Calculated properties

When LiLa2Cr3O6(CO3)2 [P-1] is calculated with r²SCAN, the formation energy from the elements is -2.55 eV per atom.
We ran r2SCAN+rVV10 on MgNiFeSnSe4 [Cmcm] and found that its density is 5.51 g/cc, its signed distance to the hull of all other phases (positive above) is 87 meV per atom, its cohesive energy is 3.83 eV per atom and its density of states at the Fermi level is 0.40 per eV per atom.
We ran the RPA on formation and cohesion (on r2SCAN's orbitals) on AlTiTaO6 [P321] and found that its atomisation energy per atom within the random phase approximation (RPA) is 6.59 eV per atom.
We ran r²SCAN on Mn3ReN4 [I222] and found that its compression modulus is 118 GPa.